BaSr₂Ti₃O₉ (P3̄m1, #164), point defect V_Ti⁰ (site 1 of 2), periodic cell with 30 atoms / DFT-r2SCAN / average outward displacement of the defect's nearest neighbors 0.179 Å / max. displacement of host atoms 0.229 Å
AgCu₅Sn₂ (Amm2, #38) / DFT-PBEsol / a-axis length 4.303 Å / lattice parameter b 5.642 Å / c 9.641 Å
VSi₃C₄ (P3m1, #156), point defect N_C (site 4 of 4), 1 out of 16 / DFT (LDA) (remark: doubtful: it includes the strain energy of another functional's geometry) / substitution energy -2.23 eV
NbMo (Cmmm), (010) surface, 6.9 Å film / DFT-r2SCAN / surface energy σ 2.72 J m⁻²